Computed values

PBEsol (partly with r2SCAN force constants) + T-matrix and Boltzmann transport predicts that O on C's site in C (Fd-3m) (charge +2, no free-carrier scattering, 1e20 defects/cm³) (remark: the same calculation in r2SCAN missed its lab check on dopants that give free carriers; from a small supercell, whose images affect the defect strongly) has a lattice thermal conductivity κ_L at 200 K of 1390 W/(m·K), a lattice thermal conductivity κ_L at 400 K of 657 W/(m·K) and a lattice thermal conductivity κ_L at 600 K of 533 W/(m·K). r2SCAN + T-matrix and Boltzmann transport predicts that a S-for-P substitution (SP) in zincblende AlP (F4̄3m) (charge +1, no free-carrier scattering, 1e20 defects/cm³) (remark: this method missed its lab check on dopants that give free carriers; the defect's scattering is probably a little low) has a lattice thermal conductivity κ_L at 200 K of 170 W/(m·K), a lattice thermal conductivity κ_L at 400 K of 68.8 W/(m·K) and a lattice thermal conductivity κ_L at 600 K of 42.2 W/(m·K). PBEsol (partly with r2SCAN force constants) + T-matrix and Boltzmann transport predicts that Be on Si's site in 3C-SiC (F-43m) (charge -1, 1 unpaired electron, no free-carrier scattering, 1e20 defects/cm³) (remark: the same calculation in r2SCAN missed its lab check on dopants that give free carriers; the defect's scattering is probably a little low; leaves out scattering by the defect's spin or reorientation; may not be converged in the phonon mesh; from a small supercell, whose images affect the defect strongly; sensitive to a small gap between the defect's levels) has a lattice thermal conductivity κ_L at 200 K of 424 W/(m·K), a lattice thermal conductivity κ_L at 400 K of 209 W/(m·K) and a lattice thermal conductivity κ_L at 600 K of 143 W/(m·K). HSE06 (partly with r2SCAN force constants) + T-matrix and Boltzmann transport gives the H interstitial (Hᵢ) in BN (F4̄3m) (charge +1, no free-carrier scattering, 1e20 defects/cm³) (remark: the same calculation in r2SCAN missed its lab check on dopants that give free carriers; the defect's scattering is probably a little low; from a small supercell, whose images affect the defect strongly; rough, as an atom is too loosely held to be harmonic) a lattice thermal conductivity κ_L at 200 K of 793 W/(m·K), a lattice thermal conductivity κ_L at 400 K of 409 W/(m·K) and a lattice thermal conductivity κ_L at 600 K of 333 W/(m·K). PBEsol (partly with r2SCAN force constants) + T-matrix and Boltzmann transport predicts that the Li interstitial (Liᵢ) in diamond-cubic Ge (charge +1, no free-carrier scattering, 1e20 defects/cm³) (remark: the same calculation in r2SCAN missed its lab check on dopants that give free carriers; the host's gap nearly or wholly closes in this functional) has a lattice thermal conductivity κ_L at 200 K of 70.2 W/(m·K), a lattice thermal conductivity κ_L at 400 K of 33.4 W/(m·K) and a lattice thermal conductivity κ_L at 600 K of 21.2 W/(m·K). r2SCAN + T-matrix and Boltzmann transport gives a Pt-for-Al substitution (PtAl) in wurtzite AlN (charge -3, Pt relaxed off the site, no free-carrier scattering, 1e20 defects/cm³, averaged over directions) (remark: this method missed its lab check on dopants that give free carriers; the defect's scattering is probably a little low) a lattice thermal conductivity κ_L at 200 K of 90.5 W/(m·K), a lattice thermal conductivity κ_L at 400 K of 67.3 W/(m·K) and a lattice thermal conductivity κ_L at 600 K of 53.8 W/(m·K). PBEsol (partly with r2SCAN force constants) + T-matrix and Boltzmann transport gives a Cl-for-As substitution (ClAs) in c-BAs (neutral, 2 unpaired electrons, 1e20 defects/cm³) (remark: the same calculation in r2SCAN missed its lab check; leaves out scattering by the defect's spin or reorientation; from a small supercell, whose images affect the defect strongly) a lattice thermal conductivity κ_L at 200 K of 176 W/(m·K), a lattice thermal conductivity κ_L at 400 K of 110 W/(m·K) and a lattice thermal conductivity κ_L at 600 K of 88.3 W/(m·K). HSE06 (partly with r2SCAN force constants) + T-matrix and Boltzmann transport gives a Cr-for-Ge substitution (CrGe) in zincblende GeSi (ordered model, neutral, 2 unpaired electrons, 1e20 defects/cm³) (remark: the same calculation in r2SCAN missed its lab check; leaves out scattering by the defect's spin or reorientation; from a small supercell, whose images affect the defect strongly; the real, disordered material conducts heat much less well) a lattice thermal conductivity κ_L at 200 K of 73.8 W/(m·K), a lattice thermal conductivity κ_L at 400 K of 43.6 W/(m·K) and a lattice thermal conductivity κ_L at 600 K of 32.8 W/(m·K). HSE06 (partly with r2SCAN force constants) + T-matrix and Boltzmann transport gives the O interstitial (Oᵢ) in ZB GaAs (charge -2, no free-carrier scattering, 1e20 defects/cm³) (remark: the same calculation in r2SCAN missed its lab check on dopants that give free carriers; the defect's scattering is probably a little low) a lattice thermal conductivity κ_L at 200 K of 32.7 W/(m·K), a lattice thermal conductivity κ_L at 400 K of 19.3 W/(m·K) and a lattice thermal conductivity κ_L at 600 K of 13.9 W/(m·K). HSE06 (partly with r2SCAN force constants) + T-matrix and Boltzmann transport predicts that the Zn interstitial (Znᵢ) in zincblende AlAs (charge +2, no free-carrier scattering, 1e20 defects/cm³) (remark: the same calculation in r2SCAN missed its lab check on dopants that give free carriers; the defect's scattering is probably a little low) has a lattice thermal conductivity κ_L at 200 K of 53.0 W/(m·K), a lattice thermal conductivity κ_L at 400 K of 30.9 W/(m·K) and a lattice thermal conductivity κ_L at 600 K of 22.5 W/(m·K). PBEsol (partly with r2SCAN force constants) + T-matrix and Boltzmann transport predicts that a F-for-O substitution (FO) in ZnInGaO₄ (R3m) (ordered model, (1 Ga + 3 Zn)-coordinated O site, charge +1, no free-carrier scattering, 1e20 defects/cm³, averaged over directions) (remark: the same calculation in r2SCAN missed its lab check on dopants that give free carriers; the defect's scattering is probably a little low; the real, disordered material conducts heat much less well) has a lattice thermal conductivity κ_L at 200 K of 33.0 W/(m·K), a lattice thermal conductivity κ_L at 400 K of 14.5 W/(m·K) and a lattice thermal conductivity κ_L at 600 K of 9.31 W/(m·K). PBEsol (partly with r2SCAN force constants) + T-matrix and Boltzmann transport predicts that the Ni interstitial (Niᵢ) in monoclinic HfO₂ (P2₁/c) (charge +2, no free-carrier scattering, 1e20 defects/cm³, averaged over directions) (remark: the same calculation in r2SCAN missed its lab check on dopants that give free carriers; the defect's scattering is probably a little low; the host's anharmonic force constants fit less well than usual) has a lattice thermal conductivity κ_L at 200 K of 17.3 W/(m·K), a lattice thermal conductivity κ_L at 400 K of 8.57 W/(m·K) and a lattice thermal conductivity κ_L at 600 K of 5.91 W/(m·K). r2SCAN + T-matrix and Boltzmann transport gives a F-for-P substitution (FP) in zincblende BP (charge +1, 1 unpaired electron, F relaxed off the site, no free-carrier scattering, 1e20 defects/cm³) (remark: this method missed its lab check on dopants that give free carriers; leaves out scattering by the defect's spin or reorientation) a lattice thermal conductivity κ_L at 200 K of 203 W/(m·K), a lattice thermal conductivity κ_L at 400 K of 103 W/(m·K) and a lattice thermal conductivity κ_L at 600 K of 76.4 W/(m·K). HSE06 (partly with r2SCAN force constants) + T-matrix and Boltzmann transport gives a Ge-for-Zn substitution (GeZn) in wurtzite ZnO (charge +2, no free-carrier scattering, 1e20 defects/cm³, averaged over directions) (remark: the same calculation in r2SCAN missed its lab check on dopants that give free carriers; the defect's scattering is probably a little low) a lattice thermal conductivity κ_L at 200 K of 65.5 W/(m·K), a lattice thermal conductivity κ_L at 400 K of 30.4 W/(m·K) and a lattice thermal conductivity κ_L at 600 K of 19.3 W/(m·K). HSE06 (partly with r2SCAN force constants) + T-matrix and Boltzmann transport predicts that a B-for-Ga substitution (BGa) in corundum-type Ga₂O₃ (neutral, B relaxed off the site, 1e20 defects/cm³, averaged over directions) (remark: the same calculation in r2SCAN missed its lab check; the change in the bonds probably reaches beyond the atoms calculated) has a lattice thermal conductivity κ_L at 200 K of 19.0 W/(m·K), a lattice thermal conductivity κ_L at 400 K of 9.36 W/(m·K) and a lattice thermal conductivity κ_L at 600 K of 6.40 W/(m·K). PBEsol (partly with r2SCAN force constants) + T-matrix and Boltzmann transport gives the W interstitial (Wᵢ) in c-Si (neutral, 1e20 defects/cm³) (remark: the same calculation in r2SCAN missed its lab check; from a small supercell, whose images affect the defect strongly) a lattice thermal conductivity κ_L at 200 K of 53.5 W/(m·K), a lattice thermal conductivity κ_L at 400 K of 33.0 W/(m·K) and a lattice thermal conductivity κ_L at 600 K of 24.8 W/(m·K).